At the r²SCAN+rVV10 level, the Ti monomer at an A step (square microfacet) on Ir(111) shows an energy at the step's foot relative to the terrace of -1.240 eV.